{"compound": "bond cleavage in gaseous HfClBr2⁻ yielding HfBr2⁻ and a neutral Cl atom", "method": "ωB97M-V//ωB97X-D3(BJ)", "remark": "not checked against measurements", "dissociation energy at 0 K [eV]": 5.07}
{"compound": "dissociation of gas-phase FeI(CO)⁺ into Fe(CO)⁺ and I", "method": "ωB97M-V//ωB97X-D3(BJ)", "remark": "not checked against measurements; unsure, as CCSD(T) disagrees", "dissociation energy at 0 K [eV]": 2.02}
{"compound": "dissociation of gas-phase GaFCl⁺ into GaCl⁺ and F", "method": "ωB97M-V//ωB97X-D3(BJ)", "remark": "not checked against measurements", "dissociation energy at 0 K [eV]": 4.30}
{"compound": "gas-phase dissociation Ta(NEt)I3⁺ → TaI3⁺ + NEt", "method": "ωB97M-V//ωB97X-D3(BJ)", "remark": "not checked against measurements", "dissociation energy at 0 K [eV]": 4.40}
{"compound": "the gas-phase dissociation TiCl2Br2⁺ → TiClBr2⁺ + Cl", "method": "ωB97M-V//ωB97X-D3(BJ)", "remark": "not checked against measurements", "dissociation energy at 0 K [eV]": 2.18}
{"compound": "gas-phase dissociation TaEtCl3⁺ (rearranged) → TaCl3⁺ + C2H5", "method": "ωB97M-V//ωB97X-D3(BJ)", "remark": "not checked against measurements", "dissociation energy at 0 K [eV]": 3.60}
{"compound": "anion dissociation (MoO(OH)2⁻ → Mo(OH)2 + O⁻, gas phase)", "method": "ωB97M-V//ωB97X-D3(BJ)", "remark": "not checked against measurements", "dissociation energy at 0 K [eV]": 6.44}
{"compound": "the gas-phase dissociation RuMe⁻ → Ru + CH3⁻", "method": "ωB97M-V//ωB97X-D3(BJ)", "remark": "not checked against measurements; spin-contaminated; an atom's spin-orbit lowering may be too small", "dissociation energy at 0 K [eV]": 2.99}
{"compound": "gas-phase dissociation VO(OMe)2⁺ → VO(OMe) + OCH3⁺ (rearranged)", "method": "ωB97M-V//ωB97X-D3(BJ)", "remark": "not checked against measurements; unsure, as CCSD(T) disagrees", "dissociation energy at 0 K [eV]": 2.99}
{"compound": "the gas-phase dissociation MoPhF5⁺ (rearranged) → MoPhF4⁺ (rearranged) + F", "method": "ωB97M-V//ωB97X-D3(BJ)", "remark": "not checked against measurements; a ground state's spin is unsure", "dissociation energy at 0 K [eV]": 3.57}
{"compound": "gas-phase dissociation BH3(NMe3)⁺ → BH2(NMe3)⁺ + H", "method": "ωB97M-V//ωB97X-D3(BJ)", "remark": "not checked against measurements", "dissociation energy at 0 K [eV]": 0.69}
{"compound": "gas-phase dissociation V(iPr)Cl3⁻ → V(iPr)Cl2 + Cl⁻", "method": "ωB97M-V//ωB97X-D3(BJ)", "remark": "not checked against measurements", "dissociation energy at 0 K [eV]": 3.04}